Calculated properties

Task: estimate the r²SCAN+U result for LiTiVO4 [P43].
Answer: shear modulus 73 GPa and modulus of elasticity 185 GPa

Task: estimate the r²SCAN result for ZrNi5B2 [P2_1/m, #11].
Answer: Wulff-averaged surface energy 2.268 J m-2, relative area of the most exposed facet family in the Wulff construction 17 %, particle flatness (Wulff model) 1.04, elongation of the Wulff shape 1.04, sphericity of the equilibrium crystal shape 0.97 and formation energy ΔEf for a 5 nm crystallite -0.192 eV per atom